Calculations on CaTaNO2 (P4mm) with PBEsol yield a Hill-averaged shear modulus GH of 58.26 GPa, a Young's modulus (Voigt–Reuss–Hill average) of 151.2 GPa, an elastic tensor component C11 of 323.1 GPa, an elastic tensor component C12 of 75.61 GPa and an elastic tensor component C13 of 109.2 GPa.
Calculations on In4Ga3As6Sb (R3m) with SevenNet-l3i5 (machine-learned potential) yield a Hill-averaged shear modulus GH of 22.02 GPa, a Young's modulus (Voigt–Reuss–Hill average) of 57.15 GPa, an elastic tensor component C11 of 77.85 GPa, an elastic tensor component C12 of 32.10 GPa, an elastic tensor component C13 of 29.73 GPa and an elastic tensor component C33 of 85.55 GPa.
With PET-OMat-S (machine-learned potential), we obtain for W4Cr3ReSn4 (Amm2) a Hill-averaged shear modulus GH of 56.28 GPa, a Young's modulus (Voigt–Reuss–Hill average) of 148.4 GPa, a ν_VRH of 0.318, a polycrystalline longitudinal elastic wave velocity vl of 4.186 km s⁻¹, an isotropic aggregate VS of 2.162 km s⁻¹ and a θD from elastic constants of 275.8 K.
Calculations on C7H5P (Pc) (on the lattice of C7H5As) with r²SCAN+D3(BJ) yield a Hill-averaged shear modulus GH of 3.12 GPa, a Young's modulus (Voigt–Reuss–Hill average) of 7.89 GPa and a ν_VRH of 0.264.
Calculations on TaCuTe2 (P2_1/m) with PET-OMat-S (machine-learned potential) yield a Hill-averaged shear modulus GH of 42.67 GPa, a Young's modulus (Voigt–Reuss–Hill average) of 106.4 GPa, a ν_VRH of 0.247, a polycrystalline longitudinal elastic wave velocity vl of 3.715 km s⁻¹, an isotropic aggregate VS of 2.154 km s⁻¹ and a θD from elastic constants of 251.9 K.
Calculations on Sr2LiAgP2 (Pmm2) with PET-MAD-S 1.6 (machine-learned potential) yield a Hill-averaged shear modulus GH of 32.04 GPa, a Young's modulus (Voigt–Reuss–Hill average) of 79.46 GPa, a ν_VRH of 0.240, a polycrystalline longitudinal elastic wave velocity vl of 4.707 km s⁻¹, an isotropic aggregate VS of 2.753 km s⁻¹ and a θD from elastic constants of 319.4 K.
Calculations on In3GaAs2Sb2 (Pm) with MACE-MPA-0 (machine-learned potential) yield a Hill-averaged shear modulus GH of 19.28 GPa, a Young's modulus (Voigt–Reuss–Hill average) of 50.57 GPa, a ν_VRH of 0.311, a Vickers hardness (empirical model) of 2.912 GPa, a polycrystalline longitudinal elastic wave velocity vl of 3.639 km s⁻¹ and an isotropic aggregate VS of 1.905 km s⁻¹.
With SevenNet-l3i5 (machine-learned potential), we obtain for Be2Si2PAs3 (C2) a Hill-averaged shear modulus GH of 45.18 GPa, a Young's modulus (Voigt–Reuss–Hill average) of 115.9 GPa, a ν_VRH of 0.283, a polycrystalline longitudinal elastic wave velocity vl of 6.388 km s⁻¹, an isotropic aggregate VS of 3.515 km s⁻¹ and a θD from elastic constants of 439.2 K.
Calculations on FePt5 (C2/m) with EAM (force field) yield a Hill-averaged shear modulus GH of 72.51 GPa, a Young's modulus (Voigt–Reuss–Hill average) of 200.0 GPa, a ν_VRH of 0.379, a polycrystalline longitudinal elastic wave velocity vl of 4.312 km s⁻¹, an isotropic aggregate VS of 1.904 km s⁻¹ and a θD from elastic constants of 263.8 K.
Calculations on Pb7SnSe8 (Fm-3m) (on the lattice of Pb7SnS8) with SOGGA yield a Hill-averaged shear modulus GH of 36.22 GPa, a Young's modulus (Voigt–Reuss–Hill average) of 95.11 GPa, an elastic tensor component C11 of 222.4 GPa, an elastic tensor component C12 of 15.95 GPa, an elastic tensor component C44 of 14.68 GPa and a ν_VRH of 0.313.
With MACE-MPA-0+D3(BJ) (machine-learned potential), we obtain for SrCa3SiGe (P1) a Hill-averaged shear modulus GH of 22.66 GPa, a Young's modulus (Voigt–Reuss–Hill average) of 56.86 GPa, a highest Γ-point phonon frequency of the simulation cell of 261.5 cm-1, an energy relative to the ordered Pm structure of 0.114 meV per atom, a ν_VRH of 0.255 and a polycrystalline longitudinal elastic wave velocity vl of 4.723 km s⁻¹.
Calculations on BeCd5S4Te2 (P3m1) with BEEF-vdW yield a Hill-averaged shear modulus GH of 15.32 GPa, a Young's modulus (Voigt–Reuss–Hill average) of 41.35 GPa, an elastic tensor component C11 of 65.05 GPa, an elastic tensor component C12 of 35.56 GPa, an elastic tensor component C13 of 31.38 GPa and an elastic tensor component C33 of 88.77 GPa.
Calculations on Co5Pd2Ni (R3m) with EAM (force field) yield a Hill-averaged shear modulus GH of 58.41 GPa, a Young's modulus (Voigt–Reuss–Hill average) of 157.3 GPa, an elastic tensor component C11 of 268.6 GPa, an elastic tensor component C12 of 130.5 GPa, an elastic tensor component C13 of 112.0 GPa and an elastic tensor component C33 of 289.1 GPa.
Calculations on Li2MgTiS4 (I-4) with PET-MAD-S 1.6 (machine-learned potential) yield a Hill-averaged shear modulus GH of 13.07 GPa, a Young's modulus (Voigt–Reuss–Hill average) of 35.32 GPa, an elastic tensor component C11 of 50.29 GPa, an elastic tensor component C12 of 31.66 GPa, an elastic tensor component C13 of 35.68 GPa and an elastic tensor component C33 of 50.91 GPa.
Calculations on PbMgSn2Se4 (Cmmm) with PBEsol yield a Hill-averaged shear modulus GH of 28.15 GPa, a Young's modulus (Voigt–Reuss–Hill average) of 72.52 GPa, a ν_VRH of 0.288, a polycrystalline longitudinal elastic wave velocity vl of 3.840 km s⁻¹, an isotropic aggregate VS of 2.095 km s⁻¹ and a θD from elastic constants of 236.7 K.
With PET-MAD-S 1.6 (machine-learned potential), we obtain for Hf3Al (Pm-3n) a Hill-averaged shear modulus GH of 47.30 GPa, a Young's modulus (Voigt–Reuss–Hill average) of 122.7 GPa, an elastic tensor component C11 of 180.1 GPa, an elastic tensor component C12 of 61.14 GPa, an elastic tensor component C44 of 40.55 GPa and a ν_VRH of 0.297.
Calculations on ordered Na0.8Li0.2I (R-3m) with SevenNet-0 (machine-learned potential) yield a Hill-averaged shear modulus GH of 6.58 GPa, a Young's modulus (Voigt–Reuss–Hill average) of 17.21 GPa, an elastic tensor component C11 of 20.74 GPa, an elastic tensor component C12 of 10.60 GPa, an elastic tensor component C13 of 11.38 GPa and an elastic tensor component C33 of 26.90 GPa.
With PET-MAD-S 1.6 (machine-learned potential), we obtain for Au8Zn2Mg (C2/m) (on the lattice of Au8Zn2Ga) a Hill-averaged shear modulus GH of 14.03 GPa, a Young's modulus (Voigt–Reuss–Hill average) of 39.81 GPa, a ν_VRH of 0.419, a polycrystalline longitudinal elastic wave velocity vl of 2.567 km s⁻¹, an isotropic aggregate VS of 0.959 km s⁻¹ and a θD from elastic constants of 125.7 K.
Calculations on ordered IrAl0.5Ga0.5 (Fm-3m) with PET-MAD-S 1.6 (machine-learned potential) yield a Hill-averaged shear modulus GH of 97.34 GPa, a Young's modulus (Voigt–Reuss–Hill average) of 252.8 GPa, an elastic tensor component C11 of 306.2 GPa, an elastic tensor component C12 of 161.0 GPa, an elastic tensor component C44 of 118.4 GPa and a ν_VRH of 0.299.
With EAM (force field), we obtain for Co3PdNi4 (C2/m) a Hill-averaged shear modulus GH of 63.90 GPa, a Young's modulus (Voigt–Reuss–Hill average) of 170.6 GPa, a ν_VRH of 0.335, a polycrystalline longitudinal elastic wave velocity vl of 5.264 km s⁻¹, an isotropic aggregate VS of 2.622 km s⁻¹ and a θD from elastic constants of 387.3 K.
Calculations on IrCo6Ni5 (Cmmm) with PET-OMat-S (machine-learned potential) yield a Hill-averaged shear modulus GH of 96.95 GPa, a Young's modulus (Voigt–Reuss–Hill average) of 247.5 GPa, a ν_VRH of 0.276, a polycrystalline longitudinal elastic wave velocity vl of 5.502 km s⁻¹, an isotropic aggregate VS of 3.059 km s⁻¹ and a θD from elastic constants of 453.2 K.
With MACE-MPA-0 (machine-learned potential), we obtain for Ga6BAs7 (R3m) a Hill-averaged shear modulus GH of 35.40 GPa, a Young's modulus (Voigt–Reuss–Hill average) of 90.81 GPa, an elastic tensor component C11 of 122.6 GPa, an elastic tensor component C12 of 48.12 GPa, an elastic tensor component C13 of 37.38 GPa and an elastic tensor component C33 of 136.1 GPa.
Calculations on Pd3Cd7 (Im-3m) with SevenNet-l3i5 (machine-learned potential) yield a Hill-averaged shear modulus GH of 10.24 GPa, a Young's modulus (Voigt–Reuss–Hill average) of 29.18 GPa, an elastic tensor component C11 of 82.21 GPa, an elastic tensor component C12 of 55.67 GPa, an elastic tensor component C44 of 8.61 GPa and a ν_VRH of 0.425.
Calculations on MgHfZnCd (I4/mmm) with PET-OMAD-S (machine-learned potential) yield a Hill-averaged shear modulus GH of 42.57 GPa, a Young's modulus (Voigt–Reuss–Hill average) of 108.8 GPa, a highest Γ-point phonon frequency of the simulation cell of 252.2 cm-1, an energy relative to the ordered Pmmm structure of -15.38 meV per atom, a ν_VRH of 0.279 and a polycrystalline longitudinal elastic wave velocity vl of 4.056 km s⁻¹.
Calculations on Ti3SnN (Cmcm) with MACE-MPA-0 (machine-learned potential) yield a Hill-averaged shear modulus GH of 73.21 GPa, a Young's modulus (Voigt–Reuss–Hill average) of 187.8 GPa, a ν_VRH of 0.282, a polycrystalline longitudinal elastic wave velocity vl of 6.290 km s⁻¹, an isotropic aggregate VS of 3.465 km s⁻¹ and a θD from elastic constants of 465.6 K.
With PET-MAD-S 1.6 (machine-learned potential), we obtain for SnPb5Se5Te (P3m1) a Hill-averaged shear modulus GH of 22.12 GPa, a Young's modulus (Voigt–Reuss–Hill average) of 57.16 GPa, an elastic tensor component C11 of 73.69 GPa, an elastic tensor component C12 of 25.83 GPa, an elastic tensor component C13 of 37.40 GPa and an elastic tensor component C33 of 63.17 GPa.
Calculations on Ni3Cu4 (R3m) with PET-OMat-S (machine-learned potential) yield a Hill-averaged shear modulus GH of 69.74 GPa, a Young's modulus (Voigt–Reuss–Hill average) of 183.9 GPa, an elastic tensor component C11 of 292.8 GPa, an elastic tensor component C12 of 119.5 GPa, an elastic tensor component C13 of 99.24 GPa and an elastic tensor component C33 of 301.8 GPa.
With MACE-MPA-0 (machine-learned potential), we obtain for Ta3CrW2C3 (P3m1) a Hill-averaged shear modulus GH of 117.8 GPa, a Young's modulus (Voigt–Reuss–Hill average) of 310.7 GPa, an elastic tensor component C11 of 470.5 GPa, an elastic tensor component C12 of 190.9 GPa, an elastic tensor component C13 of 188.1 GPa and an elastic tensor component C33 of 496.7 GPa.
Calculations on Li2Ge2Te3 (C2/m) with PET-MAD-S 1.6 (machine-learned potential) yield a Hill-averaged shear modulus GH of 15.60 GPa, a Young's modulus (Voigt–Reuss–Hill average) of 37.85 GPa, a ν_VRH of 0.213, a polycrystalline longitudinal elastic wave velocity vl of 3.099 km s⁻¹, an isotropic aggregate VS of 1.872 km s⁻¹ and a θD from elastic constants of 200.8 K.
With PET-OMAD-S (machine-learned potential), we obtain for Ca2GaTe4 (P2_1/m) a Hill-averaged shear modulus GH of 15.14 GPa, a Young's modulus (Voigt–Reuss–Hill average) of 39.16 GPa, a ν_VRH of 0.293, a polycrystalline longitudinal elastic wave velocity vl of 3.119 km s⁻¹, an isotropic aggregate VS of 1.688 km s⁻¹ and a θD from elastic constants of 181.6 K.
With PET-OMat-S (machine-learned potential), we obtain for Eu2Zn2GeSn (P-6m2) a Hill-averaged shear modulus GH of 27.18 GPa, a Young's modulus (Voigt–Reuss–Hill average) of 66.26 GPa, an elastic tensor component C11 of 106.5 GPa, an elastic tensor component C12 of 23.74 GPa, an elastic tensor component C13 of 31.56 GPa and an elastic tensor component C33 of 32.00 GPa.
With MACE-MPA-0 (machine-learned potential), we obtain for CdZn2O3 (P3m1) a Hill-averaged shear modulus GH of 27.42 GPa, a Young's modulus (Voigt–Reuss–Hill average) of 75.96 GPa, an elastic tensor component C11 of 157.4 GPa, an elastic tensor component C12 of 82.19 GPa, an elastic tensor component C13 of 79.22 GPa and an elastic tensor component C33 of 202.6 GPa.